DFT results

r2SCAN ΔSCF run on TiN(001)/monoclinic HfO2(010)/TiN(001) capacitor with excess oxygen (3.7 atoms/nm²), O atom (bonded to 2 Hf at 2.08 to 2.14 Å and 1 Ti at 2.08 Å; 2.5 Å from the defect's centre; 2.0 Å into the monoclinic HfO2(010) from the electrode's outer plane) at an O vacancy (2.0 Å into the monoclinic HfO2(010) from the electrode's outer plane) in a stack (remark: atoms' shifts narrowly missed their lab check; one small model of the interface; a lower structure may be missing) finished: ΔEB(O 1s) relative to the same atom in the defect-free system = 0.12 eV
LAK on r2SCAN geometries run on amorphous In-Ga-Zn-O (In:Ga:Zn = 5:1:6), H atom (of a hydroxyl; nearest O at 0.999 and 1.54 Å; its O has Zn at 2.05 Å (which has 4 O), Zn at 2.06 Å (5 O), In at 2.18 Å (6 O)) at interstitial H (charge -1; as a hydroxyl; nearest metals Zn at 2.4 Å, Zn at 2.5 Å, Zn at 2.5 Å, Ga at 2.7 Å and In at 2.8 Å) (remark: such values missed their lab check, which had only other elements; a learned potential made the glass; it may ionize in a larger cell; metals trap two of the electrons, and in HSE06 such forms are almost never as stable as charge +1; includes a lasting rearrangement of the glass) finished: nuclear quadrupole coupling constant C_Q of ²H = 0.188 MHz, quadrupolar asymmetry parameter ηQ = 0.06
RPBE//r2SCAN+rVV10 run on bare (0001) face of cobalt, inhibitor layer of butanethiol (bound by BuSH → C4H9S* + ½ H2), lateral cell area: 1.47 nm² (remark: r2SCAN+rVV10 missed its lab check on layers' densities and losses) finished: saturation density of molecules, until sites are exhausted or further molecules bind over 1.5 eV more weakly than the first = 6.1 molecules per nm²
LAK on r2SCAN geometries run on amorphous In-Ga-Zn-O (In:Ga:Zn = 2:1:2), O atom (bonded to 1 In, 1 Ga and 1 Zn; 3.34 Å from the defect) at interstitial H (charge -1; as a hydroxyl; nearest metals Ga at 2.3 Å, In at 2.4 Å, Zn at 2.7 Å, In at 2.7 Å and Zn at 2.8 Å) (remark: such values missed their lab check; a learned potential made the glass; it may ionize in a larger cell; metals trap two of the electrons, and in HSE06 such forms are almost never as stable as charge +1) finished: ¹⁷O quadrupolar coupling constant C_Q = -5.28 MHz
optB86b-vdW on r2SCAN geometries run on Al3Sc (Pm-3m), Mn migration by the vacancy mechanism, on Al's site, paired with a vacancy of Al finished: magnetic moment of Mn in the lowest-energy state = 2.83 Bohr magnetons
PBEsol run on O at the asymmetric 77° grain boundary (9 -5 -4 -3)/(-3 8 -5 -7) in hcp Ru, lowest arrangement found, 2.17 solute atoms per nm² (remark: not checked against measurements; the solute changed the boundary's structure) finished: mean solute segregation energy relative to the most stable bulk Ru site (negative for binding) = -2.67 eV
rev-vdW-DF2 run on hydroxylated α-quartz SiO2(0001) (9.7 geminal silanols/nm²), ordered monolayer of the silanetriol C6H8O3Si (O-H* + R-Si(OH)3 → O-Si(OH)2R* + H2O, R = phenyl), packing density 3.25 molecules/nm², 2 per supercell (remark: this kind of calculation missed its lab check; such changes were mostly too negative; the silanes aren't cross-linked) finished: vacuum level shift ΔE_vac on coating, excluding band bending = -1.48 eV
rev-vdW-DF2//r2SCAN+rVV10 run on clean (100)-oriented TiN surface, reaction [CH3S]* + MoCl5 → Cl* + [CH3S]MoCl4 at a full inhibitor layer of methanethiol (bound by MeSH → CH3S* + ½ H2; 6.2 per nm²), lateral cell area: 1.78 nm² (remark: not checked against measurements; its electronic state is in doubt; other bonds change too) finished: reaction energy from the separated reactants to the adsorbed products = -1.14 eV